Simulation summary

formula, symmetry, method, computed Eg [eV]
ScIn5Sb2Te4, P1, r2SCAN, 0.00